* monoclinic PdPt3Si8 (C2/m, No. 12): r²SCAN energy of mixing ΔE_mix (reference states: PtSi2 and PdSi2, both in space group Pnnm) -0.080 meV atom⁻¹
* monoclinic Pd3PtSi8 (C2/m, No. 12): r²SCAN energy of mixing ΔE_mix (reference states: PtSi2 and PdSi2, both in space group Pnnm) 0.176 meV atom⁻¹